WC run on Pu2InGe in P4/mmm (remark: not the ground state) finished: magnetic moment per atom = 0.00 μ_B/atom
HISS run on C4H12Br4FeP in F-43m, pressurized to 0.5 GPa finished: magnetic moment per atom = 0.23 μ_B/atom
DFT (PBEsol) run on Y-Co-Ni compound Y3Co7Ni2 in R-3m finished: magnetic moment per atom = 0.63 μ_B/atom
TASK run on RuScSrBaO6 in F-43m (remark: not the ground state) finished: magnetic moment per atom = 0.30 μ_B/atom
vdW-DF-cx run on Co7Sn in Fm-3m finished: magnetic moment per atom = 1.21 μ_B/atom
DFT (r2SCAN) run on Ba2MnB2O6 in C2/m, spins ferromagnetic finished: magnetic moment per atom = 0.45 μ_B/atom
HSE12s run on Fe-Co-Cu-Au compound Fe2Co2Cu5Au3 in Cm, biaxial ε∥ = -0.5%, (001) plane finished: magnetic moment per atom = 0.94 μ_B/atom
DFT (LDA) run on cobalt germanide Co5Ge in P-3m1, pressurized to 10 GPa finished: magnetic moment per atom = 1.08 μ_B/atom
hybrid DFT (HSE06) run on iron thallium selenide Fe2TlSe2 in I4/mmm finished: magnetic moment per atom = 1.38 μ_B/atom
DFT (PBEsol) run on MnGe4 in Fmmm finished: magnetic moment per atom = 0.00 μ_B/atom
DFT (r2SCAN) run on osmium rhenium oxide OsReO6, sheet, in-plane εxx = εyy = +3.2% finished: magnetic moment per atom = 0.15 μ_B/atom
DFT (r2SCAN) run on Ta-Ru-Co-Ni compound Ta4RuCo4Ni in P4/mmm (remark: doubtful) finished: magnetic moment per atom = 0.51 μ_B/atom
DFT (LDA) run on CoBa2B2O6 in R-3m, biaxial ε∥ = +3.6%, (0001) plane finished: magnetic moment per atom = 0.27 μ_B/atom
DFT (r2SCAN) run on Mn-Co-Ga compound Mn3Co4Ga in P4/mmm finished: magnetic moment per atom = 1.50 μ_B/atom
r²SCAN+SOC run on Ce-Re-In compound CeReIn5 in P4/mmm finished: magnetic moment per atom = 0.14 μ_B/atom
DFT (PBEsol) run on Pt-Ni-Ag-Co compound Pt2NiAgCo8 in P2/m, uniaxial strain ∥ [010]: +2% finished: magnetic moment per atom = 1.26 μ_B/atom